Q: What does r²SCAN give for a neutral Zn vacancy (site 5 of 6) in Zn2STe (space group Cm) (36-atom cell, from the pure elements) (remark: doubtful: it includes the strain energy of another functional's geometry)?
A: The formation energy is 3.1 eV.

Q: What does PBEsol give for a neutral Ga vacancy (site 1 of 2) in Ba2Ga3Si (space group Fmmm) (24-atom cell, from the pure elements)?
A: The formation energy is 1.8 eV.